Calculated properties

- K4W3Mo3O20 (P21/m, #11): r2SCAN+U+rVV10 rigidity modulus 28 GPa, elastic modulus (E) 66 GPa
- CeSiO (Cmcm, #63): r2SCAN meta-GGA rigidity modulus 56 GPa, elastic modulus (E) 130 GPa
- AuTh2Nb3O12 (C2/c): r2SCAN meta-GGA rigidity modulus 31 GPa, elastic modulus (E) 86 GPa
- RbOH (rubidium hydroxide) (Cmc21, #36): r2SCAN meta-GGA rigidity modulus 13 GPa, elastic modulus (E) 33 GPa
- Hf4TlC2Bi3 (P-3m1): r2SCAN meta-GGA rigidity modulus 26 GPa, elastic modulus (E) 67 GPa
- Gd2Th2UO10 (R-3m, #166): r2SCAN meta-GGA rigidity modulus 84 GPa, elastic modulus (E) 218 GPa
- RaNiC2 (P4/nmm, #129): r2SCAN meta-GGA rigidity modulus 21 GPa, elastic modulus (E) 57 GPa
- Ba2Ta7O9S (P4/nmm, #129): r2SCAN meta-GGA rigidity modulus 97 GPa, elastic modulus (E) 242 GPa
- Hg3Cd4Se4S3 (I-4m2): r2SCAN+rVV10 rigidity modulus 14 GPa, elastic modulus (E) 38 GPa
- AgCuCdGaS4 (I-4, #82): r2SCAN meta-GGA rigidity modulus 18 GPa, elastic modulus (E) 49 GPa
- CaAlCrO4 (Pnma, #62): r2SCAN meta-GGA rigidity modulus 124 GPa, elastic modulus (E) 309 GPa
- YNi4Sn (F-43m, #216): r2SCAN meta-GGA rigidity modulus 49 GPa, elastic modulus (E) 131 GPa